Simulation summary

According to DFT (PBEsol), a neutral Cu vacancy (next to 7 Ag and 5 Cu) in orthorhombic AlCu5Ag6 (space group Amm2) (vs. pure elements, 36 atoms/cell) has an E_f of 0.83 eV.
According to hybrid DFT (HSE06), a neutral Pt vacancy (next to 4 Ir and 8 Pt) in tetragonal Pt5Ir4 (space group I4/mmm) (Ir-rich environment, 27 atoms per supercell) (remark: doubtful: it includes the strain energy of another functional's geometry) has an E_f of 1.22 eV.
According to vdW-DF2, a neutral Zr vacancy in tetragonal Ga2ZnZr (space group P4/mmm) (vs. pure elements, 32 atoms/cell) (remark: doubtful: it includes the strain energy of another functional's geometry) has an E_f of 0.98 eV.
At the DFT (r2SCAN) level, a neutral Se vacancy (site 2 of 2) in triclinic Pb8S4Se3Te (space group P-1) (vs. pure elements, 32 atoms/cell) shows an E_f of 2.63 eV.